Computed values

a ferroelectric Pca2_1 Hf0.5Zr0.5O2(001) film sandwiched between B-terminated ZrB2(0001) electrodes under short-circuit conditions (8-cation-layer film, cation-ordered, ZrB2 electrodes (AlB2 structure) strained to the film's lattice, monodomain, sharp interfaces, polarization referenced to the cubic fluorite phase) was studied in r2SCAN+rVV10 (remark: not checked against measurements), where its minor principal strain imposed on the electrode to fit the film (positive in tension) equals -4.6 % and its electrode ε1 (higher principal value, matched to film, tensile +) equals -4.3 %.
Within HSE06 on r2SCAN+rVV10 geometries, layered hexagonal Al0.67Sc0.33N (layers constrained to be planar) co-doped with 4.17% Ca on the cation sublattice and 4.17% O on the anion sublattice (fully relaxed, single Al30Sc16Ca2N46O2 SQS) (remark: not checked against measurements) is found to have an energy relative to the wurtzite phase of 87.1 meV per formula unit.
Within r²SCAN, cleavage along a (0001) plane doped with Ti at Ru sites in elemental ruthenium in P6_3/mmc (Ti at the cleaved surface after relaxation, Ti areal density 3.95 nm⁻², i.e. 1 per 4 in-plane primitive cells, uncharged cell, interlayer spacing 2.13 Å at the cut) is found to have a WF (of the face with Ti) of 4.77 eV.
the gas-phase reaction Zn(OtBu)2 + H2S → Zn(OtBu)(SH) + tBuOH was studied in ωB97M-V//PBE0-D3(BJ) (remark: not checked against measurements; the reactants first form a complex; the barrier from the reactants' complex may be much higher), where its enthalpy of activation at 298 K (one step, relative to separated reactants) equals -15.4 kJ/mol, its single-step activation free energy from separated reactants at 298 K and 1 bar equals 32 kJ/mol, its single-step activation free energy from separated reactants at 500 K and 1 bar equals 65 kJ/mol and its single-step activation free energy from separated reactants at 700 K and 1 bar equals 98 kJ/mol.
Within r²SCAN, an O atom (neighbours Zn at 1.94 Å (which has 5 O), Zn at 1.99 Å (4 O), Ga at 2.11 Å (6 O), In at 2.15 Å (5 O); 2.35 Å from the defect) with the most spin in its sphere at interstitial H (charge 0; as H on metal; nearest metals Zn at 1.7 Å, Zn at 1.7 Å, Ga at 2.7 Å, Zn at 3.1 Å and In at 3.2 Å) in amorphous InGaZnO_x (In/Ga/Zn molar ratio 1/1/2) (remark: a learned potential made the glass; the structure isn't a minimum in HSE06; this form is never the stable one in HSE06) is found to have a s-orbital spin population in the atom's PAW sphere of 0.006 electrons and an on-site p spin magnetisation within the PAW radius of 0.168 electrons.
Within transition-state theory on rev-vdW-DF2//r2SCAN+rVV10, the reaction Hf(NMe2)4 → HfC8H24N4(H)* (in which the surface's O-H bond parts, with what it took from the surface in brackets; Hf(NMe2)4 = tetrakis(dimethylamido)hafnium) at a full inhibitor layer of CF3COOH (bound by CF3COOH + OH* → C2O2F3* + H2O; 4.2 per nm²), less one molecule per cell, on amorphous HfO2 with 6.7 OH per nm² (1.19 nm² cell, gas at 10 Pa) (remark: not checked against measurements; from a constrained structure, not a true saddle; one patch of a glass that a learned potential made; the product can fall back, so it assumes a further step that takes 1 s; with estimated vibrations) is found to have a log10 of the net rate per site in s⁻¹ at 150 °C, ignoring competing reactions of -11.1, a log10 of the net rate per site in s⁻¹ at 250 °C, ignoring competing reactions of -13.0 and a log10 of the net rate per site in s⁻¹ at 350 °C, ignoring competing reactions of -14.2.
B on the Ti site (B_Ti) in tetragonal perovskite barium metatitanate was studied in HSE (remark: the perfect host is probably unstable at 0 K; this charge state isn't settled), where its distance between B and its nearest neighbor O in the +3 charge state equals 1.42 Å, its off-center distance of the B dopant, charge state +3 equals 1.07 Å, its distance between B and its nearest neighbor O in the +2 charge state equals 1.43 Å, its off-center distance of the B dopant, charge state +2 equals 0.86 Å, its distance between B and its nearest neighbor O in the -1 charge state equals 1.37 Å and its off-center distance of the B dopant, charge state -1 equals 0.96 Å.
electron-induced dipolar dissociation (DD) of an isolated Cu(OAc) molecule into Cu⁺ and [OAc]⁻ was studied in CCSD(T)//ωB97X-D3(BJ) (remark: not checked against measurements), where its thermochemical threshold at 0 K equals 8.18 eV.
gaseous TiF4(C2H4)⁺ (doublet, in loosely held pieces, cation of: (ethylene)tetrafluorotitanium) was studied in ωB97X-D3(BJ), where its shortest d(Ti–F) equals 1.724 Å and its shortest d(Ti–C) equals 4.002 Å.
Within HSE, interstitial hydrogen close to the interface between Al2O3 and Al0.25Ga0.75N(0001) (depth 1.2 Å in amorphous Al2O3 from interface 1 (Ga-polar (0001) Al0.25Ga0.75N/a-Al2O3), q = +1: bonded to 1 O, q = -1: bonded to 1 Al) (remark: one site in one model; the H stays a proton, with its electrons on the stack's own atoms; this method missed its lab check) is found to have an A_iso(69Ga) of the atom with the highest spin population, q = 0 of 3655.8 MHz.
Within r2SCAN+rVV10, a 6-atom Pd cluster on TiN(111), with a full layer of NH in the places of the next N (unreacted with the surface) (remark: this method missed its lab check; an idealized termination; the flat form isn't level) is found to have an energy of the heaped or upright form less the flat-lying form of -1.58 eV.
Interstitial Au in α-Al2O3 in R-3c (net spin 0 μB at charge +1 and 1 μB at charge 0, in a metastable form at charge +1) was studied in DD-r2SCAN (remark: one charge is never the lowest (negative U); such values missed their lab check), where its lattice relaxation energy in charge state +1, starting from the relaxed structure of charge state 0 equals 1.46 eV, its dimensionless Huang–Rhys coupling constant S for the defect relaxing in charge state +1 from its charge 0 geometry equals 48, its effective vibrational energy ħΩ of the charge +1 state along the +1/0 configuration coordinate equals 24 meV, its lattice relaxation energy in charge state 0, starting from the relaxed structure of charge state +1 equals 1.60 eV, its dimensionless Huang–Rhys coupling constant S for the defect relaxing in charge state 0 from its charge +1 geometry equals 47 and its effective vibrational energy ħΩ of the charge 0 state along the +1/0 configuration coordinate equals 28 meV.
A free-standing (110) slab, 2.9 nm thick, of molybdenum in Im-3m (13 layers of atoms, upper face decorated with ordered nitrogen adatoms at an areal density of 7.1 nm⁻²) was studied in RPBE on rescaled r2SCAN geometries (remark: not checked against measurements), where its E_ads per N atom (vs. ½ N2, negative = exothermic, ZPE excluded) equals -1.23 eV.
the reaction of the F⁻ anion with VO(OH)2–OVO(OH)2 (model compound for V2O5) that cleaves the V–O linkage in water (3 additional explicit H₂O, etchant at 1 mol L⁻¹, path starting with binding of the new group at the metal center) was studied in r2SCAN-D4/SMD//B3LYP-D4 (remark: this method missed its lab check; includes the metal's uptake of water; the metal may hold too few waters; forms with a further bridge, which can be much lower, were left out), where its free energy of the pre-reaction complex with respect to the isolated reactants at 25 °C equals -11.3 kJ/mol, its Gibbs free energy of the first transition state (V-F bond formation and H transfer) relative to the separated reactants at 25 °C equals 6.6 kJ/mol, its relative Gibbs energy of intermediate 1 (bond intact, new group other than H2O on the metal center, 25 °C, separated reactants = 0) equals -30.6 kJ/mol, its G(INT2) − G(separated reactants) at 25 °C (bond intact, new non-aqua ligand on the metal) equals -2.2 kJ/mol, its TS3 free energy vs. free reactants (V-O bond rupture, 25 °C) equals 16.4 kJ/mol and its relative Gibbs energy of the post-reaction complex (25 °C, separated reactants as zero) equals -9.8 kJ/mol.
the gas-phase dissociation MoO2(acac)2⁺ → MoO(acac)2⁺ + O (acac: acetylacetonato) was studied in ωB97M-V//ωB97X-D3(BJ) (remark: not checked against measurements), where its energy of dissociation at 0 K equals 2.59 eV.
Within RPBE ΔSCF on r2SCAN+rVV10 geometries, a Si atom (bonded to H and 3 C) of intact adsorbed SiHMe3 on pristine Cu(111) (adsorbed at an areal density of 1.14/nm²) (remark: its lab check passed, but had no case like this) is found to have a Si 2p3/2 core-electron binding energy (CEBE) from EF on a scale anchored to one measured line of 100.28 eV.